[r2SCAN] SnGe5C2 [#35], pressurized to 4 GPa: electronic density of states near the Fermi level (within about 0.2 eV) = 0.114 states/eV per atom
[r2SCAN] Au2BaSiTe3Se [#8], cell parameters taken from BaAg2SiTe3Se: electronic density of states near the Fermi level (within about 0.2 eV) = 0.018 states/eV per atom
[PBEsol] Co3TiB [#221] (remark: doubtful: the average over energy may be far from the value at the Fermi level itself, and can even change the other way): electronic density of states near the Fermi level (within about 0.2 eV) = 0.286 states/eV per atom
[BEEF-vdW] PbCr5 [#65] (remark: doubtful): electronic density of states near the Fermi level (within about 0.2 eV) = 0.807 states/eV per atom, electron spin polarization in an energy window around E_F = -61.59 %, largest on-site spin moment = 2.209 Bohr magnetons
[HSE06] MoW3 [#129] (remark: doubtful): electronic density of states near the Fermi level (within about 0.2 eV) = 0.362 states/eV per atom
[LDA] AgV [#51]: electronic density of states near the Fermi level (within about 0.2 eV) = 0.943 states/eV per atom, mean Fermi speed = 2.781 10⁵ m/s
[HSE06] SnMgZr4 [#97], cell parameters taken from Zr4AlSn: electronic density of states near the Fermi level (within about 0.2 eV) = 0.699 states/eV per atom
[r2SCAN] V2ZrHfGe2 [#107], cell parameters taken from HfZrNb2Ge2: electronic density of states near the Fermi level (within about 0.2 eV) = 0.545 states/eV per atom
[PBEsol] MnTi3 [#71], pressurized to 1.5 GPa: electronic density of states near the Fermi level (within about 0.2 eV) = 0.944 states/eV per atom, mean Fermi speed = 2.740 10⁵ m/s
[OFR2] CuNiRhZr [#47]: electronic density of states near the Fermi level (within about 0.2 eV) = 0.321 states/eV per atom, mean Fermi speed = 2.857 10⁵ m/s
[rev-vdW-DF2] Ti3Te2 [#139], cell parameters taken from Hf3Te2: electronic density of states near the Fermi level (within about 0.2 eV) = 0.998 states/eV per atom
[r2SCAN] NiPtSi2 [#99]: electronic density of states near the Fermi level (within about 0.2 eV) = 0.240 states/eV per atom, mean Fermi speed = 5.911 10⁵ m/s, free-carrier plasma energy averaged over all directions = 4.694 eV, ħω_p,ab = 4.446 eV, ω_p ∥ c = 5.153 eV, direction-averaged resistivity scaling figure of merit (ρ_0λ) = 17.86 10⁻¹⁶ Ω m²
[sX-LDA] BiIn4Sb3 [#107], pressurized to 1.5 GPa: electronic density of states near the Fermi level (within about 0.2 eV) = 0.231 states/eV per atom
[LDA] V3B4 [#71]: electronic density of states near the Fermi level (within about 0.2 eV) = 0.395 states/eV per atom
[LDA] Pt2Si [#139], +5.4% [110]/[001] shear strain: electronic density of states near the Fermi level (within about 0.2 eV) = 0.245 states/eV per atom, mean Fermi speed = 10.46 10⁵ m/s, strain energy = 8.933 meV atom⁻¹, τ_shear = 3.565 GPa
[HSE06] L12 Pt3Ni [Pm-3m], +4.5% shear strain between [110] and [001]: electronic density of states near the Fermi level (within about 0.2 eV) = 0.575 states/eV per atom, electron spin polarization in an energy window around E_F = 3.81 %, largest on-site spin moment = 1.497 Bohr magnetons, τ_shear = 4.745 GPa
[rVV10] PtMoSe4 [#187]: electronic density of states near the Fermi level (within about 0.2 eV) = 0.580 states/eV per atom, isotropic shear modulus μ (Hill approximation) = 17.35 GPa, Young's modulus (Voigt–Reuss–Hill average) = 45.22 GPa, single-crystal elastic constant C11 = 89.22 GPa, single-crystal elastic constant C12 = 32.48 GPa, single-crystal elastic constant C13 = 19.98 GPa
[r2SCAN+SOC] MoW4 [#12]: electronic density of states near the Fermi level (within about 0.2 eV) = 0.394 states/eV per atom
[vdW-DF3-opt1] Sn2Pb3Si3 [R3m]: electronic density of states near the Fermi level (within about 0.2 eV) = 0.441 states/eV per atom
[HSE06+D3(BJ)] Hf3SSe2Te3 [#156], -1.5% (0001) biaxial strain: electronic density of states near the Fermi level (within about 0.2 eV) = 0.148 states/eV per atom, mean in-plane stress (negative in compression) = -1.933 GPa
[PBEsol+SOC] AuZn5 [P-62m], -1.5% biaxial strain in the (0001) plane, other dimensions held: electronic density of states near the Fermi level (within about 0.2 eV) = 0.180 states/eV per atom
[PBEsol] Sr2IrZn [Amm2]: electronic density of states near the Fermi level (within about 0.2 eV) = 0.482 states/eV per atom, mean Fermi speed = 4.231 10⁵ m/s, isotropic shear modulus μ (Hill approximation) = 21.29 GPa, Young's modulus (Voigt–Reuss–Hill average) = 54.29 GPa, free-carrier plasma energy averaged over all directions = 3.316 eV, direction-averaged resistivity scaling figure of merit (ρ_0λ) = 23.24 10⁻¹⁶ Ω m²
[PBEsol] CoMgGe [#129], +1.5% (001) biaxial strain: electronic density of states near the Fermi level (within about 0.2 eV) = 0.701 states/eV per atom, strain energy = 3.635 meV atom⁻¹, mean in-plane stress (negative in compression) = 2.331 GPa
[vdW-DF-cx] Na3HgF6 [R3], at 16 GPa (remark: doubtful: the average over energy may be far from the value at the Fermi level itself, and can even change the other way): electronic density of states near the Fermi level (within about 0.2 eV) = 0.909 states/eV per atom